First-principles data

- Cs2UBr6 (cesium hexabromouranate(IV)) in Fm-3m, (111) facet, 12.7 Å thin film: MGGAC net magnetic moment μ 0.22 Bohr magnetons per atom